Simulation summary

- hexagonal ZrK2H6 (P-62m): DFT (PBEsol) electron band mass 1.54 m_e
- monoclinic SrGe2Br6 (C2/m): vdW-DF-C09 electron band mass 0.57 m_e
- monoclinic SnCa2I6 (C2/m): r²SCAN+rVV10 electron band mass 0.60 m_e
- orthorhombic Ga2CaTe4 (Cccm): TASK electron band mass 0.26 m_e
- monoclinic Ca3S2BrCl (Cm): DFT (LDA) electron band mass 0.57 m_e
- tetragonal CaGa2Se4 (calcium selenogallate) (I422): DFT (LDA) electron band mass 0.28 m_e
- tetragonal Rb2AsCl5 (I4mm): vdW-DF-cx (remark: doubtful) electron band mass 1.35 m_e
- tetragonal TlRb2PO4 (I-42m): mBJ electron band mass 2.50 m_e
- CaYCuSe3 (Cmcm): vdW-DF-cx electron band mass 0.78 m_e
- rhombohedral Li4NaNBr2 (R-3m): DFT (LDA) electron band mass 0.31 m_e
- tetragonal TcKRb2O4 (I-4): r²SCAN+D3(BJ) electron band mass 1.74 m_e
- orthorhombic HgSr2As2 (Cmc21): r²SCAN+D4+SOC electron band mass 0.09 m_e
- rhombohedral ZnCN2 (zinc carbodiimide) (R-3m): DFT (PBEsol) electron band mass 0.69 m_e
- monoclinic VCdMgO4 (Cm): OFR2 (remark: doubtful) electron band mass 1.51 m_e
- orthorhombic Ga3BP3Sb (Amm2): DFT (PBEsol) (remark: doubtful) electron band mass 0.26 m_e
- La2YAlO6 (R-3): mTASK (remark: doubtful) electron band mass 3.03 m_e
- monoclinic ordered Zn2Ta0.5Nb0.5N3 (Cm): AM05 electron band mass 0.72 m_e
- trigonal Al4In2P5As (P3m1): PBEsol+D3(BJ) electron band mass 0.35 m_e
- trigonal GaInScN3 (P3m1): DFT (PBEsol) electron band mass 0.37 m_e
- hexagonal ordered GaTe0.5S0.5 (P63mc): r²SCAN+D4 electron band mass 0.21 m_e
- tetragonal PoAlGaS4 (I-4): optB88-vdW electron band mass 0.38 m_e
- triclinic AsSe4SF (P1): r²SCAN+D3(BJ) electron band mass 0.76 m_e
- Li2PbGeSe4 (I-42m): DFT (r2SCAN) electron band mass 0.37 m_e
- monoclinic AuK4I2Cl (P2/m): DFT (PBEsol) electron band mass 0.68 m_e
- monoclinic BaThRbCsS4 (P2/m): DFT (PBEsol) electron band mass 0.64 m_e
- rhombohedral AlZnPS (R3m): PBEsol+U (remark: doubtful) electron band mass 0.21 m_e
- orthorhombic Hg2MgS3 (Cmc21): DFT (PBEsol) electron band mass 0.11 m_e
- cubic LiKSeO4 (F-43m): MN15-L electron band mass 0.92 m_e
- orthorhombic ordered Mg0.25Zn0.75Se (Amm2): DFT (PBEsol) electron band mass 0.13 m_e
- trigonal CaCsSbCl6 (P312): v2-sregTM electron band mass 1.30 m_e
- tetragonal Ti2Ba3O7 (I4/mmm): r²SCAN+D3(BJ)-ATM electron band mass 0.68 m_e
- tetragonal HgLaPO (P4/nmm): SCAN+rVV10 (remark: doubtful: the gap is so narrow that the bands may be inverted) electron band mass 0.23 m_e